First-principles data

When 3R-tungsten disulfide (No. 160) (ε_biax = -1.2% in the (0001) plane) is calculated with HSE06+D3(BJ), the computed band gap is 1.61 eV. When unstrained WS2 (3R, R3m) is measured, the optical gap is 2.07 eV.